DFT results

clean Si-Co-Si trilayer-terminated CoSi2(111), Si atom (bonded to 3 H and N) of intact adsorbed SiH3(NEt2), adsorption density 0.91 nm⁻²; r2SCAN ΔSCF on r2SCAN+rVV10 geometries (remark: its lab check passed, but had no case like this; at best metastable, as a reacted form is lower); Si 2p3/2 core-electron binding energy (CEBE) from E_F on a scale anchored to one measured line 101.16 eV; ΔBE(Si 2p3/2) vs. the substrate peak 1.77 eV; Si 2p3/2 XPS shift due to initial-state effects, measured from the substrate's own peak 0.28 eV; final-state (screening) contribution to the Si 2p3/2 binding energy shift from the substrate line 1.49 eV
pristine p(2×2)-reconstructed Si(100) with buckled dimers, surface Si atom (bonded to 3 Si, and to N of the adsorbate; 0.3 Å below the adsorbate-free surface's top heavy atom; one of 2 alike) beside intact adsorbed Al(NMe2)3, adsorption density 0.85 nm⁻²; PBEsol ΔSCF on r2SCAN+rVV10 geometries (remark: its lab check passed, but had no case like this); BE(Si 2p3/2) relative to E_vac of the surface prior to adsorption (single-line experimental calibration) 104.87 eV; ΔBE(Si 2p3/2) vs. the substrate peak 0.53 eV
clean p(2×2)-reconstructed Si0.5Ge0.5(100) surface with asymmetric dimers, surface Si atom (bonded to Si and 3 Ge; 1.6 Å below the surface's top heavy atom); PBEsol ΔSCF on r2SCAN+rVV10 geometries (remark: one random arrangement of the alloy); vacuum-referenced Si 2p3/2 core-level binding energy calibrated against one experimental peak 104.26 eV; ΔBE(Si 2p3/2) vs. the substrate peak -0.03 eV
amorphous SiO2 surface at a coverage of 4.1 OH per nm², Si atom (in a molecule with no bond to the surface; bonded to C and 3 Cl) of intact adsorbed Si(nPr)Cl3, adsorption density 0.69 nm⁻²; r2SCAN ΔSCF on r2SCAN+rVV10 geometries (remark: its lab check passed, but had no case like this; one small patch, and a learned potential made the glass; the surface is metastable, as it has a lower form); BE(Si 2p3/2) relative to E_vac of the surface prior to adsorption (single-line experimental calibration) 108.54 eV; ΔBE(Si 2p3/2) vs. the substrate peak -0.32 eV; Si 2p3/2 XPS shift due to initial-state effects, measured from the substrate's own peak 0.19 eV; final-state (screening) contribution to the Si 2p3/2 binding energy shift from the substrate line -0.51 eV
clean NiSi(010) surface (indexed in Pnma with b as the shortest axis), surface Si atom (bonded to H, 4 Ni and Si; 0.1 Å above the adsorbate-free surface's top heavy atom) beside reacted B2H6 (split into B2H5 (on Ni and Si) and H (on Si)), adsorption density 0.89 nm⁻²; PBEsol ΔSCF on r2SCAN+rVV10 geometries (remark: its lab check passed, but had no case like this; the thin slab distorts; the surface is metastable, as it has a lower form; other products may be lower); Si 2p3/2 core-electron binding energy (CEBE) from E_F on a scale anchored to one measured line 99.36 eV; ΔBE(Si 2p3/2) vs. the substrate peak -0.40 eV
β-Si3N4(0001) termination carrying 6.0 NH2 + 6.0 NH per nm², Si atom (in SiH2; bonded to 2 H, and to 2 N of the surface) of the adsorbed product of the step N-H* + N-SiH3* → (N)2SiH2* + H2 (earlier: SiH3(NiPr2) binds at N-H and loses NiPr2 as HNiPr2), adsorption density 0.67 nm⁻²; r2SCAN ΔSCF on r2SCAN+rVV10 geometries (remark: its lab check passed, but had no case like this; the product may have lower forms); BE(Si 2p3/2) relative to E_vac of the surface prior to adsorption (single-line experimental calibration) 104.69 eV; ΔBE(Si 2p3/2) vs. the substrate peak 0.02 eV; Si 2p3/2 XPS shift due to initial-state effects, measured from the substrate's own peak -0.22 eV; final-state (screening) contribution to the Si 2p3/2 binding energy shift from the substrate line 0.24 eV
O-precovered Ru(0001) (0.25 ML, hcp sites, 2×2), Si atom (bonded to 3 H and Cl) of intact adsorbed SiH3Cl, adsorption density 0.99 nm⁻²; PBEsol ΔSCF on r2SCAN+rVV10 geometries (remark: its lab check passed, but had no case like this; at best metastable, as a reacted form is lower); Si 2p3/2 core-electron binding energy (CEBE) from E_F on a scale anchored to one measured line 101.19 eV
clean W(110), Si atom (bonded to H and 3 Cl) of intact adsorbed SiHCl3, adsorption density 0.88 nm⁻²; RPBE ΔSCF on r2SCAN+rVV10 geometries (remark: its lab check passed, but had no case like this; at best metastable, as a reacted form is lower); Si 2p3/2 core-electron binding energy (CEBE) from E_F on a scale anchored to one measured line 102.79 eV
bare C54-TiSi2(001), surface Si atom (bonded to 4 Ti and 3 Si, and to Si of the adsorbate; level with the adsorbate-free surface's top heavy atom) beside reacted SiH2(NHtBu)2 (split into C8H21N2Si (on Si and Ti) and H (on Si)), coverage 0.64 per nm²; RPBE ΔSCF on r2SCAN+rVV10 geometries (remark: its lab check passed, but had no case like this; the thin slab distorts; the surface is metastable, as it has a lower form; other products may be lower); Si 2p3/2 core-electron binding energy (CEBE) from E_F on a scale anchored to one measured line 99.30 eV; ΔBE(Si 2p3/2) vs. the substrate peak 0.22 eV
clean Cu(111), Si atom (bonded to H and 3 C) of intact adsorbed SiHMe3, adsorption density 1.14 nm⁻²; r2SCAN ΔSCF on r2SCAN+rVV10 geometries (remark: its lab check passed, but had no case like this); Si 2p3/2 core-electron binding energy (CEBE) from E_F on a scale anchored to one measured line 100.27 eV
gaseous silicon dichloride (SiCl2), Si atom (bonded to 2 Cl), single molecule in vacuum; PBEsol ΔSCF on r2SCAN+rVV10 geometries; vacuum-referenced Si 2p3/2 core-level binding energy calibrated against one experimental peak 109.23 eV; silicon 2p3/2 core-electron binding energy shift (ΔCEBE) from Si bonded to 4 H in gaseous SiH4 2.13 eV
clean Ir(111), Si atom (in SiH; bonded to H, and to 3 Ir of the surface) of reacted SiH2I2 (split into SiH (on Ir), H (on Ir) and 2 × I (on Ir)), adsorption density 0.98 nm⁻²; RPBE ΔSCF on r2SCAN+rVV10 geometries (remark: its lab check passed, but had no case like this; other products may be lower); Si 2p3/2 core-electron binding energy (CEBE) from E_F on a scale anchored to one measured line 99.61 eV